| compound | symmetry | case | theory | calculated band gap [eV] |
|---|---|---|---|---|
| trigonal NbWSe2Te2 | P3m1 | +1.5% biaxial strain in the (0001) plane | LDA | 0.00 |